Computed values

PET-OMAD-S (machine-learned potential) predicts that alpha-CsCl in Pm-3m (at 3 GPa) has a longitudinal speed of sound in a polycrystal of 3.457 km/s, a transverse speed of sound in a polycrystal of 1.930 km/s and an elastic Debye temperature of 206.5 K. Experiment gives CsCl (CsCl structure, Pm-3m) at ambient pressure a Debye temperature of 159 K (298 K, from elastic constants). Experiment gives CsCl (CsCl type, Pm-3m) at ambient pressure a longitudinal speed of sound of 2.82 km/s (286 K, Hill average from single-crystal constants, ultrasonic pulse) and a transverse speed of sound of 1.576 km/s (293 K, Hill average from single-crystal constants, ultrasonic pulse).
PET-OMAD-S (machine-learned potential) predicts that B4PN3 in Cm has a longitudinal speed of sound in a polycrystal of 13.29 km/s, a transverse speed of sound in a polycrystal of 8.363 km/s and an elastic Debye temperature of 1415 K.
PET-OMAD-S (machine-learned potential) gives half-Heusler LiZnAs in F-43m a longitudinal speed of sound in a polycrystal of 4.843 km/s, a transverse speed of sound in a polycrystal of 2.935 km/s and an elastic Debye temperature of 376.1 K.
GGA-PBEsol predicts that ScInN2 in R-3m (+5.4% [0001]/[1-100] shear strain) has a longitudinal speed of sound in a polycrystal of 7.184 km/s, a transverse speed of sound in a polycrystal of 4.083 km/s and an elastic Debye temperature of 593.5 K.